DFT results

A C atom (in C2H6N; bonded to 3 H and N; one of 2 alike) of reacted Ta(NMe2)5 (split into C8H24N4Ta (on W) and C2H6N (on W)) on bare W(110) (coverage 0.88 per nm²) was studied in RPBE ΔSCF on r2SCAN+rVV10 geometries (remark: not checked against measurements; other products may be lower), where its shift in carbon 1s binding energy from that of carbon bonded to 3 H and N in gaseous pentakis(dimethylamino)tantalum, after addition of the adsorbate-free surface's work function equals -0.54 eV.
Within r2SCAN ΔSCF on r2SCAN+rVV10 geometries, a C atom (in C8H12HfNO2; bonded to 3 H and N; one of 2 alike) of the adsorbed product of the step O-Hf(C5H5)(NMe2)2* + HCOOH → O-Hf(C5H5)(NMe2)(O2CH)* + HNMe2 (earlier: HfCp(NMe2)3 binds at O-H and loses NMe2 as HNMe2) on α-cristobalite SiO2(101) with 4.9 single silanols per nm² (coverage 0.61 per nm²) (remark: not checked against measurements; the product may have lower forms) is found to have a C 1s binding energy shift vs. C bound to 3 H and N in HfCp(NMe2)3 vapor of 0.13 eV, an initial-state contribution to the C 1s core-level shift relative to C bonded to 3 H and N in gas-phase HfCp(NMe2)3 of 0.54 eV and a C 1s final-state shift with respect to C bonded to 3 H and N in the free HfCp(NMe2)3 molecule of -0.41 eV.